{"formula": "orthorhombic Fe5Ga3", "sg": "#65", "case": "neutral Fe_Ga (next to 10 Fe and 2 Ga), 32-atom host supercell", "xc": "r2SCAN+rVV10", "density of states within about 0.4 eV of the Fermi energy [states/eV per atom]": 0.514, "near-E_F spin polarization [%]": -36.49, "net spin magnetization integrated over the cell [μB]": 54.84, "largest local spin magnetic moment μ_spin [μB]": 2.884}
{"formula": "Ti2Sn", "sg": "P63/mmc", "case": "Si substituting for Sn, 1 in 12", "xc": "r2SCAN+D3(BJ)+SOC", "density of states within about 0.4 eV of the Fermi energy [states/eV per atom]": 0.748}
{"formula": "Ta2Si", "sg": "I4/mcm", "case": "Ge substituting for Ta, 1 in 16", "xc": "DFT-HSE06", "density of states within about 0.4 eV of the Fermi energy [states/eV per atom]": 0.422}
{"formula": "monoclinic TiPtSO3", "sg": "#8", "xc": "DFT-HSE06", "density of states within about 0.4 eV of the Fermi energy [states/eV per atom]": 0.139}
{"formula": "La5Co2Sn", "sg": "Fmmm", "case": "Fe substituting for Co, 1 in 8", "xc": "DFT-HSE06", "density of states within about 0.4 eV of the Fermi energy [states/eV per atom]": 0.777}
{"formula": "tetragonal Sr4Ru2CoNiSi4", "sg": "#121", "xc": "DFT-PBEsol", "density of states within about 0.4 eV of the Fermi energy [states/eV per atom]": 0.582, "VRH shear modulus G [GPa]": 30.24, "Hill-averaged Young's modulus [GPa]": 71.17, "highest Γ-point phonon frequency of the simulation cell [cm-1]": 420.2, "enthalpy of mixing ΔH_mix from the P-4m2 end members Sr2RuCoSi2 and Sr2RuNiSi2 [meV atom⁻¹]": -0.924, "Poisson's ratio (Voigt–Reuss–Hill average)": 0.177}
{"formula": "orthorhombic CaTi2O4", "sg": "#63", "case": "Lu_Ca, 1/6 substitution", "xc": "HSE12", "density of states within about 0.4 eV of the Fermi energy [states/eV per atom]": 0.098}
{"formula": "CuCoCr4S8", "sg": "F-43m", "xc": "DFT-PBEsol", "remark": "doubtful", "density of states within about 0.4 eV of the Fermi energy [states/eV per atom]": 0.402, "near-E_F spin polarization [%]": 66.71, "largest local spin magnetic moment μ_spin [μB]": 2.454}